DFT results

vdW-DF predicts that YSc5P6 (yttrium scandium phosphide) in C2/m (remark: doubtful: it includes the strain energy of another functional's geometry) has a heat of formation of -1.60 eV/atom.
r²SCAN gives the Mn-Fe-Cu-Ga compound MnFeCu4Ga6 in I4/mmm (remark: doubtful) a heat of formation of 0.00 eV/atom.